* L12 GaFe3, transition: Curie: PBE force theorem Weiss constant θ from force-theorem Jij 1734 K, force-theorem magnon bandwidth 521 meV, force-theorem spin wave stiffness coefficient 598 meV Å²
* ReZnF6 (space group P4/m), transition: Néel: PBE force theorem Weiss constant θ from force-theorem Jij -468 K, force-theorem magnon bandwidth 124 meV, force-theorem magnon velocity 72.8 km s⁻¹